orthorhombic Zr3Ga3Al2 (space group #47); mBEEF; formation energy -0.58 eV/atom
CTe2 (space group P42/mnm); r2SCAN+rVV10+SOC; mean electron effective mass 0.62 m_e
cyclodecasulfur (S) (space group C2/c); LC-ωPBE; calculated band gap 8.21 eV; vs lab value: S (Fddd): band gap = 2.5 eV
rhombohedral WTa2Mo2C5 (space group #160); LAK; density of states within about 0.2 eV of the Fermi level 0.444 states/eV per atom